Simulation summary

With r2SCAN+rVV10, we obtain for Mg₂Zn₃S₂Se₃ in R3m, rhombohedral a V/N of 22.5 Å^3/atom.